We ran HISS on L12 Ti$_3$Al and found that its theoretical band gap is 0.0 eV. In the lab, Ti3Al (P63/mmc) shows a band gap of 0 eV (metallic, no gap).

We ran r2SCAN+SOC on W$_2$GeC (P6$_3$/mmc) (at the lattice parameters of Nb$_2$GeC) and found that its theoretical band gap is 0.0 eV.

We ran rVV10 on PtSSe (R-3m) (remark: doubtful: the gap is so narrow that the bands may be crossed or inverted) and found that its theoretical band gap is 0.0 eV.

We ran vdW-DF3-opt2 on LaAuZnSb$_2$ (P3m1) and found that its theoretical band gap is 0.0 eV.